Computed values

formula  space group  system  theory  remark  result
orthorhombic Cu₂GeSeTe₂  Cmc2₁, #36  neutral point defect V_Se, relative to the pure elements, supercell of 36 atoms  PBEsol  doubtful: it relaxed to a cell whose proportions differ from the given one's by over 8%  formation energy 1.42 eV
monoclinic Pd₂AsSe  P2₁/c, #14  neutral point defect Seᵢ, relative to the pure elements, supercell of 32 atoms  rSCAN  doubtful: it includes the strain energy of another functional's geometry  formation energy 2.17 eV
SnGe3STe2Se  P1  -  AM05  -  calculated band gap 0.24 eV
rhombohedral Mg₂CrCo₃S₈ (magnesium chromium cobalt sulfide)  R-3m, #166  neutral point defect V_Mg, supercell of 28 atoms  r2SCAN  not the ground state  net spin moment of the cell 4 μB; largest spin moment on one atom 2.811 μB
rock salt GaN  -  point defect Li_Ga, 1 out of 27  PBEsol  -  substitution energy 0.77 eV
(001)-oriented orthorhombic Sr-Pd compound Sr₂Pd surface  Pnma, #62  thickness t = 19.3 Å  optPBE-vdW  doubtful: it includes the strain energy of another functional's geometry  surface energy 0.51 J/m2
monoclinic Sr₂Nb₂O₇ (strontium niobium oxide)  C2/m, #12  (110) surface plane, thickness t = 16.9 Å  rMS-RPBEl  -  ionization energy 6.00 eV
Sn2Ge13Si  Cm  neutral Ge interstitial, 32-atom cell  HSE06  -  density of states within about 0.4 eV of the Fermi level 0.077 states/eV per atom
VNi2Te3  P21/m  sheet, 1 layer  LDA  -  work function 4.70 eV
LaAuZnAs2  P3m1  Cd substituting for Zn, 1 in 9  r2SCAN  -  substitution energy -0.08 eV
monoclinic Ca₃MgB₁₆ (calcium magnesium boride)  Pm, #6  -  MACE-MPA-0 (machine-learned potential)  -  volume 9.6 Å³/atom
ZnTe (zinc telluride)  -  point defect C_Zn, 1 out of 16  LDA  doubtful: it includes the strain energy of another functional's geometry  substitution energy 5.46 eV
cubic Ag₃VSe₄ (silver vanadium selenide)  P-43m, #215  neutral point defect v_Se, relative to the pure elements, supercell of 32 atoms  MACE-MPA-0+D3(BJ) (machine-learned potential)  -  formation energy 1.25 eV
orthorhombic Ti-Cu-Al compound Ti₂Cu₃Al  Cmmm, #65  -  LDA  -  net magnetic moment 0.12 μB/atom
(110)-oriented cubic La-Au-Sn compound LaAuSn surface  F-43m, #216  thickness t = 4.9 Å  PBEsol  -  electron affinity 3.04 eV
orthorhombic AgBiSnS₄ (silver bismuth tin sulfide)  Imma, #74  point defect Sb_Sn, 1 out of 4  PBEsol+D3(BJ)  -  calculated gap between filled and empty levels 0.000 eV
(11-20)-oriented trigonal CsSnSbBr₆ surface  P312, #149  thickness t = 7.4 Å  PBEsol  -  electron affinity 3.52 eV
MnP-type WP  Pnma  Bi substituting for P, 1 in 16  r2SCAN  -  lattice constant a 5.785 Å; lattice constant b 3.312 Å; lattice constant c 6.264 Å; mean distance from the doped site to its 8 nearest neighbours 2.767 Å; change in volume per atom 3.212 %
monoclinic Hf₂N₂O  P2₁/m, #11  -  DD-r2SCANH+SOC  -  calculated widest gap near the Fermi level 2.486 eV; calculated gap between filled and empty levels 2.486 eV
hexagonal Hf-Ru-Ga compound Hf₆RuGa₂  P-62m, #189  point defect Cd_Ga, 1 out of 6  r2SCAN  -  density of states within about 0.4 eV of the Fermi level 0.957 states/eV per atom
monoclinic MnCl₄ (manganese chloride)  P2/c, #13  -  LDA  -  largest spin moment on one atom 2.920 μB
orthorhombic Ti₃FeRu₅Si₃ (titanium iron ruthenium silicide)  Imm2, #44  -  HISS+SOC  -  calculated band gap 1.20 eV
rhombohedral Ag-Cu compound Ag₃Cu₄  R-3m, #166  point defect Mg_Ag (next to 12 Ag), with 8.33% magnesium  PBEsol  -  density of states within about 0.4 eV of the Fermi level 0.283 states/eV per atom
Ba2NiZn  R3m  (11-20) surface, 6.5 Å film  WC  -  density of states within about 0.2 eV of the Fermi level 0.674 states/eV per atom